Calculated properties

DFT-r2SCAN run on w-aluminum nitride, pair made of a N vacancy and a substitutional Zr impurity at the Al site finished: pair binding energy for Zr_Al⁺ + V_N²⁺ -> (Zr_Al-V_N)³⁺ (energy cost of separating the pair) = -0.60 eV, pair binding energy for Zr_Al⁺ + V_N⁺ -> (Zr_Al-V_N)²⁺ (energy cost of separating the pair) = -0.22 eV, pair binding energy for Zr_Al⁺ + V_N⁰ -> (Zr_Al-V_N)⁺ (energy cost of separating the pair) = 1.29 eV, pair binding energy for Zr_Al⁰ + V_N⁰ -> (Zr_Al-V_N)⁰ (energy cost of separating the pair) = 2.67 eV, pair binding energy for Zr_Al⁰ + V_N⁻ -> (Zr_Al-V_N)⁻ (energy cost of separating the pair) = 3.26 eV, pair binding energy for Zr_Al⁻ + V_N⁻ -> (Zr_Al-V_N)²⁻ (energy cost of separating the pair) = 3.58 eV
DFT-HSE06 run on diamond cubic silicon, Te-vacancy complex (remark: the host may rearrange around v_Si(-2)) finished: pair binding energy for n-type limit, EF = Ec (energy cost of separating the pair) = 2.77 eV
DFT-r2SCAN run on YBiO₄ (P2/c, monoclinic), neutral Bi vacancy, Bi-rich finished: ΔEf = 6.56 eV
DFT-HSE06 run on MgO (Fm-3m), Ga on Mg's site next to Na on Mg's site finished: (0/2−) defect level above the top of the valence band = 6.05 eV, (0/2−) defect level below the bottom of the conduction band = 0.49 eV
r2SCAN+rVV10 with HSE06 band edges run on orthorhombic silicon disulfide, substitutional P impurity at the Si site finished: zero-phonon line (ZPL) for hole capture at q = 0 = 2.04 eV, lattice reorganization energy λ (h⁺ capture, initial q = 0) = 0.83 eV, mean phonon energy ħω for hole capture at q = 0 = 37 meV, lower bound on the electron–phonon coupling strength (Huang–Rhys S) for hole capture at defect charge 0 = 22.1, classical activation energy for non-radiative capture of a hole by the defect with charge 0 = 0.45 eV, luminescence peak if a centre of charge 0 captures a hole radiatively = 1.22 eV
r2SCAN with HSE06 band edges run on HgBeSe2 (I-42d), interstitial Hg, in the growth that favours it most (remark: further charges may be stable) finished: defect formation enthalpy with the Fermi energy at midgap = 1.97 eV
DFT-r2SCAN run on TbWC₂ (Pnma, orthorhombic), (101)-oriented surface, top layer Tb, then C and Tb finished: work function φ = 2.60 eV
r2SCAN+rVV10 run on C₁₈H₃₂CdN₆O₈ (C2, monoclinic), self-trapped hole (STH) finished: self-trapping energy EST = 0.93 eV, height of the level above the top of the valence band = 2.45 eV, strain energy of the distorted lattice = 1.52 eV, activation energy for hopping = 0.63 eV
r2SCAN with HSE06 band edges run on ordered Sc₀.₂₅Ga₀.₇₅N (Cm, monoclinic), substitutional O impurity at the N site, site 2a at 0.56 0 0.24, in the growth that favours it most finished: defect formation energy at the valence band maximum (q = +1) = -2.09 eV, defect formation energy at the valence band maximum (q = 0) = 1.27 eV, defect formation energy at the valence band maximum (q = -1) = 5.17 eV
r2SCAN+rVV10 run on NaGa₂PaBr₈ (P2/m, monoclinic) finished: calculated direct band gap = 0.64 eV, calculated band gap with SOC = 0.51 eV
DFT-HSE06 run on Cs₃Y(PO₄)₂ (P2₁, monoclinic), substitutional Mg impurity at the Y site, site 2a at 0.34 0.79 0.34 (remark: further charges may be stable) finished: (0/−) defect level above the top of the valence band = 0.96 eV, (0/−) defect level below the bottom of the conduction band = 5.29 eV
r2SCAN with HSE06 band edges run on PtSnSe (Pca2₁, orthorhombic), substitutional N impurity at the Se site finished: N_unpaired (q = 0) = 1, N_unpaired (q = -1) = 0.00